First-principles data

Q: What does HSE (33% exact exchange) defect energies in mass action give for zinc-doped GaP with a dopant concentration of 10^17.6 cm⁻³, annealed at 500 °C after growth at 900 °C, an anion share of 0.3 and a hydrogen partial pressure of 10^−2 bar?
A: The log10 of the holes per cm³ is 17.52 and the supersaturation is -0.696 eV.